Simulation summary

Compound	Symmetry	Case	Method	Remark	Result
Al2O3/Ge(001)	-	added F atom (bonded to 1 Al at 1.92 Å and 1 Ge at 2.02 Å with an angle of 126°; 0.4 Å into the amorphous Al2O3 from the interface) at a Ge dangling bond (backed by three Ge) with added F (charge 0; 0.1 Å into the amorphous Al2O3 from the interface) in a stack	HSE06	one small model of the interface; includes a wider rearrangement of the stack	q_IAO(F) in the ground state -0.53 e
bare Cu2O(111) surface	-	N atom (in C5H8N2; bonded to 3 C; one of 2 alike) of reacted 1,3-dimethylimidazol-2-ylidene (turned into C5H8N2O (with O from the slab, with no bond to the surface)), coverage 0.81 × 10¹⁴ cm⁻²	r2SCAN on r2SCAN+rVV10 geometries	another termination may be more stable; the surface is metastable, as it has a lower form; includes a rearrangement of the slab; other products may be lower; less sure, as electrons probably drifted into a level that the hole pulls down	final-state Bader charge of N, including the core-hole charge -1.20 e; Bader electrons gained by the adsorbate upon core-hole creation (overestimates the charge transfer) 0.25
α-AlF3(01-12) with one added AlF3 unit	-	reaction Al(NH2)2* + F* + NH3(g) → Al(NH2)3* + HF(g) at the added Al atom (originally bonded to 5 F), 1.92 nm² cell	HSE06-D3(BJ)//r2SCAN+rVV10	not checked against measurements	ΔE_uptake of the ligand 0.53 eV
tetragonal Al2Cu	No. 140	freestanding (110) thin film (t = 3.11 nm), 29 atomic planes, both surfaces truncated at the Al plane 1.35 Å above the next Al plane, ordered array of 4.9 H adatoms per nm² on the upper surface	PBEsol on rescaled r2SCAN geometries	-	DOS(E_F) normalised by the number of atoms in the conductor 0.325 states/(eV atom)
rutile SnO2	-	Al–Nb complex (Al_Sn–Nb_Sn), most stable geometry for each charge state	HSE06	the supercell may bias an open shell's anisotropy; not checked against measurements	ΔE^f (q = +1, E_F = E_v, hydrostatic, ΔV/V_0 = -1.5%) -176 meV; ΔE^f (q = +1, E_F = E_v, hydrostatic, ΔV/V_0 = +1.5%) 162 meV; formation enthalpy change of the defect in charge state +1 with -2% equibiaxial strain in the (001) plane, Fermi energy at the valence-band edge -216 meV; formation enthalpy change of the defect in charge state +1 with +2% equibiaxial strain in the (001) plane, Fermi energy at the valence-band edge 139 meV; formation energy change ΔE_form at the VBM for defect charge +1 (uniaxial stress ∥ [100], -1% strain) -22 meV; formation energy change ΔE_form at the VBM for defect charge +1 (uniaxial stress ∥ [100], +1% strain) 16 meV
HfZrO4	Pc	Al on Zr's site next to Y on Hf's site, polar orthorhombic phase, Hf and Zr in alternate (001) planes, charge 0, atom: Al with 6 O at 1.84 to 2.08 Å, part of the defect	HSE06 ΔSCF on r2SCAN geometries	such values missed their lab check, which had only other elements	ΔE_B(Al 2p) relative to Al_Hf (q = -1) 0.16 eV
sixth transition state in the aqueous cleavage of the Si-N bond of Si(NH2)2(OH)-NHSiH3 (a cluster model of silicon nitride) by water	-	6 further explicit waters, in pure water, associative path; at this point: Si-N breaks	ωB97M-V/SMD//B3LYP-D4	-	Wiberg bond index (WBI) for the Si-N bond to the departing group 0.22; intrinsic atomic orbital (IAO) charge on the Si center 1.77 e; IAO charge q(N) of the leaving atom -0.96 e
monoclinic Al3YN4	No. 8	Cd incorporated on the Al sublattice (Cd_Al), chemically ordered alloy, 2a site, 4 N neighbors, mean bond length 1.96 Å	r2SCAN with HSE06 band edges	a further charge may be stable; this method missed its lab check	q_max (stable charge states) 0.00 e; minimum stable charge state -1 e
tetragonal HfSiO4	No. 141	Ti–vacancy complex (Ti_Hf–V_O), charge -1, spin 1/2, about Cs symmetry, nucleus: O with 1 Si at 1.61 Å, 1 Ti at 2.13 Å and 1 Hf at 2.20 Å, 2.13 Å from the atom with the most spin, mean of 2 alike	HSE06	-	isotropic ¹⁷O hyperfine constant A_iso 5.10 MHz; anisotropic ¹⁷O hyperfine coupling constant b (A∥ = a + 2b) -1.91 MHz; atomic spin population (Voronoi partitioning) 0.019 electrons; s-projected spin magnetization within the atom's PAW sphere -0.001 electrons; p-orbital spin population in the atom's PAW sphere 0.003 electrons
monoclinic ZrO2	P21/c	Sb on Zr's site, net spin 0 μB at charge +1 and 1 μB at charge 0	HSE06	one charge is never the lowest (negative U)	ΔQ (+1/0) 2.59 amu^½ Å; maximum atomic displacement between charge states +1 and 0 0.30 Å
sphalerite-type AlN with Sr and Zr occupying 8.33% and 8.33% of the cation sublattice, respectively	-	σ = 0, single SQS configuration, Al40Sr4Zr4N48	r2SCAN+rVV10	not checked against measurements	energy relative to the wurtzite phase 51.2 meV per formula unit
cubic W	No. 229	surface step with line direction [-111] on the (211) plane, not reconstructed, height of one monolayer	PBEsol	the same calculation in r2SCAN+rVV10 missed its lab check; not converged with the slab's thickness or the k-mesh; depends on the convention for the terraces' area, here their perpendicular projection	E_step per unit length (extrapolated to L → ∞ from terrace widths L = 6.7–15.6 Å) 69.4 meV/Å
(NH2 + H)/Si(100)-(2×1) (one pair per dimer, all NH2 on one side of the row)	-	B atom (bonded to 3 F, and to N of the surface) of intact adsorbed BF3, coverage 0.85 × 10¹⁴ cm⁻²	r2SCAN on r2SCAN+rVV10 geometries	-	net Bader charge of the boron atom in the ground state 2.43 e; final-state Bader charge of B, including the core-hole charge 2.15 e; Bader electrons gained by the adsorbate upon core-hole creation (overestimates the charge transfer) 0.58
α-cristobalite SiO2(101) with 4.9 single silanols per nm²	-	reaction O-Mn(EtCp)* + H2O → O-Mn(OH)* + EtCpH (co-reactant's ligand exchange; following O-H* + Mn(EtCp)2 → O-Mn(EtCp)* + EtCpH; the grafted Mn is bonded to one O and one OH of the surface), 1.63 nm² cell	HSE06-D3(BJ)//r2SCAN+rVV10	r2SCAN+rVV10 missed its lab check on barriers	activation energy with respect to the adsorbed reactant 0.70 eV; apparent barrier referenced to separated reactants -0.02 eV; energy barrier of the reverse surface reaction, from adsorbed products 0.58 eV; max(E_j − E_i) over all states i and later states j of the reaction path, including the desorbed state 0.91 eV
diffusion of the O self-interstitial in bulk monoclinic HfO2	-	net charge -2 e	HSE06	the same calculation in r2SCAN missed its lab check; no finite-size charge correction	migration barrier E_m 0.24 eV
amorphous gallium zinc oxide with an atomic Ga:Zn ratio of 1:1	-	O vacancy holding one H (charge 0; as H on metal; the missing O was bonded to 2 Ga and 1 Zn; nearest metals Ga at 1.9 Å, Ga at 2.0 Å, Zn at 3.4 Å, Ga at 3.7 Å and Ga at 3.7 Å)	LAK on r2SCAN geometries	not checked against measurements; a learned potential made the glass; this form is never the stable one in HSE06	root-mean-square width of the entire electron spin resonance spectrum arising from indium, gallium and hydrogen hyperfine interactions 1.8 mT; rms width of the whole ESR spectrum from In, Ga and H hyperfine coupling with the dominant nucleus omitted 1.4 mT; normalized participation ratio of the spin density (~160-atom cell) 0.036
Ruddlesden-Popper Sr5Ti4O13 with 2 Sr replaced by Ca per 2 formula units	-	lowest arrangement found, stress-free, space group Cc, the ideal Ruddlesden-Popper cell's axes a ≤ b	r2SCAN+rVV10	not checked against measurements; the cell is polar, so this may be a frozen ferroelectric's response; includes local shifts around the defects	ionic polarization calculated from formal charges 5.6 μC/cm2
hydrogenated amorphous silicon carbonitride (SiCN:H) with 21% H (modelled as Si46N32C26H28)	-	reaction Si-C + H2 → Si-H + H-C of one molecule with one Si-C bond, at one 2.03 Å bond picked for a low transition state, with the attacked Si bonded to 2 N and 2 C, and the leaving C to 4 Si at angles of 112°, 121° and 131° to the bond	r2SCAN+rVV10	barely checked against measurements; the glass is a bond-switching model; other bonds change too; this glass's gap and easiest reactions may be those of defects; probably about 0.2 eV too low, to judge by coupled cluster on molecules	barrier height ΔE‡ relative to the infinitely separated molecule and glass 1.37 eV; E_TS − E(lowest state of the molecule beside the bond) 1.32 eV
alpha-Al2O3	R-3c	La on Al's site next to La on Al's site, in its lowest form at each charge	HSE06	not checked against measurements	formation energy change ΔE_form of the defect in charge state 0 for a -1.5% hydrostatic change in cell volume 854 meV; formation energy change ΔE_form of the defect in charge state 0 for a +1.5% hydrostatic change in cell volume -834 meV; strain-induced shift in formation energy under -2% in-plane biaxial strain on (001), charge state q = 0 2502 meV; strain-induced shift in formation energy under +2% in-plane biaxial strain on (001), charge state q = 0 -2323 meV; change in defect formation energy at -1% strain under uniaxial stress along [100] for charge state 0, most favorable orientation 410 meV; change in defect formation energy at +1% strain under uniaxial stress along [100] for charge state 0, most favorable orientation -444 meV
O interstitial in 3:1:2 (In:Ga:Zn) amorphous In-Ga-Zn oxide	-	at a site where it rests at charge 0 as a peroxide ion, with O bonded to Ga at 1.86 Å, In at 2.27 Å, and O bonded to Zn at 2.02 Å, In at 2.32 Å, Fermi level at the conduction band minimum, against ½O2	HISS	a learned potential made the glass; not checked against measurements, and a related check on crystals missed; one site in one model	formation energy in charge state -2 -1.36 eV
Mo_Al defect 2.1 Å beneath the Al/Ru-terminated (110) surface of RuAl	-	-	rev-vdW-DF2	-	height h of Mo above the top atoms of the bare surface -2.02 Å; off-centre displacement of the molybdenum atom 0.10 Å; minimum Mo–Ru interatomic distance 2.54 Å; minimum Mo–Al interatomic distance 2.97 Å; Bader effective charge of Mo 0.80 e; maximum host-atom displacement Δr_max 0.07 Å
single Ir dopant replacing a host atom 4.6 Å under the Pt(111) surface	-	-	rev-vdW-DF2	this method missed its lab check on pure metals	substitutional energy of Ir at the Pt site (μ_Ir and μ_Pt from the pure solids) 0.20 eV
bond cleavage in adsorbed C2H6 yielding C2H5* + H* on the Mo/Si termination of tetragonal MoSi2(110)	-	-	RPBE//rev-vdW-DF2	not checked against measurements	Δ_rE for separately adsorbed species 0.70 eV
cubic AlMo3	No. 223	Nb incorporated on the Mo sublattice (Nb_Mo)	PBEsol on r2SCAN geometries	not checked against measurements	dissolution energy of Nb with elemental bulk Nb and Mo as reference states -0.14 eV
elementary step Rh(acac)(CO)2(ads) → Rh(CO)2(ads) + acac(ads) on CO-precovered Rh(211) (7.3 CO/nm²)	-	1.78 nm² cell, acac: acetylacetonate	RPBE//rev-vdW-DF2	-	transition-state energy relative to the gas-phase reactant 1.77 eV
the reaction HCl* → Cl* + H* on Si-terminated tetragonal WSi2(112) precovered with 8.0 Cl per nm²	-	1.24 nm² cell	harmonic transition-state theory on RPBE//rev-vdW-DF2	the surface itself rearranges; the layer rearranges into a lower form than its reference; the layer has a lower arrangement that the search missed; counts from the reactant's rearranged layer; may include a further rebuilding of the surface; the reactant is unbound in this method, so this means little	lg(k_fwd/s⁻¹) at 200 °C 2.2; lg(k_fwd/s⁻¹) at 300 °C 3.8; lg(k_fwd/s⁻¹) at 400 °C 4.9
rhombohedral AlLaO3	-	Gd incorporated on the La sublattice (Gd_La), Δμ_i = 0 for all elements, relative to the elemental phases	rev-vdW-DF2 with HSE06 band edges	a lower state may be missing; the guest's 4f shell is frozen; not checked against measurements	formation energy with the Fermi level at midgap 0.27 eV; stable charge state q at midgap E_F 0.00 e
4H-SiC	P63mc	Ga on Si's site next to vanadium (V, which isn't a vacancy) on Si's site, on the hexagonal site of Si and the quasi-cubic site of Si, net spin 0 μB at charge 0 and 1 μB at charge -1	r2SCAN + one-dimensional multiphonon theory with HSE06 coupling	other routes probably dominate; such values missed their lab check badly, and real capture can be far faster	electron-capture cross section of the 0 charge state at room temperature, direct multiphonon process 1.7e-19 cm²; direct multiphonon hole capture cross-section at room temperature, charge state -1 1e-19 cm²
product complex of the gas-phase ligand exchange SiH(N(CH3)2)3 + Zn(C2H5)2 → Si(CH2CH3)(N(CH3)2)3 + ZnH(C2H5)	-	singlet state	ωB97M-V//ωB97X-D3(BJ)	not checked against measurements	H_rel (298 K, separated reactants as zero) -83.4 kJ mol⁻¹
hydrogenated amorphous silicon, with 10% H (modelled as H12Si108)	-	reaction Si-H + HCl → Si-Cl + H2 of one molecule with one Si-H bond, at one 1.5 Å bond picked for a low product, with the attacked Si bonded to 1 H and 3 Si, and the leaving H to 1 Si, at the transition state	r2SCAN+rVV10	a learned potential made the glass	imaginary vibrational frequency with the remaining glass atoms frozen 600 cm⁻¹; distance between the attacked Si and the leaving H 1.77 Å; d(Si–Cl) between the attacked atom and the Cl from the molecule 2.94 Å; separation between the incoming molecule's Cl and the transferred H 1.75 Å; H–H distance between the leaving and transferred atoms 0.87 Å
reaction Ni(Me-amd)2* → Ni(Me-amd)* + Me-amd* on Ni/Si-terminated NiSi(111) precovered with 7.8 Ni per nm²	-	1.54 nm² cell, Me-amd: N,N'-dimethylacetamidinate	optB88-vdW//rev-vdW-DF2	the same calculation in rev-vdW-DF2 missed its lab check on clean surfaces' barriers; the surface itself rearranges; the saddle has no imaginary mode on a rigid slab	activation energy from the adsorbed reactant 0.58 eV
the aqueous equilibrium [Pb(C3H2O4)(H2O)3] + C3H2O4²⁻ ⇌ [Pb(C3H2O4)2(H2O)]²⁻ + 2 H2O	-	ligand, in any protonation state: malonate	ωB97M-V/SMD//B3LYP-D4 with no outer waters	this method missed its lab check; the method's mean absolute error on like measurements is 9.3 log units	log10 of the complex formation constant at 25 °C 7.7; standard free energy of reaction (ΔG°_r, 25 °C) -44.2 kJ mol⁻¹